First-principles data

crystal  space group  case  functional  total magnetic moment per atom [μB/atom]
CrCl6  Im-3m  on the lattice of MoCl6  r2SCAN+rVV10  0.23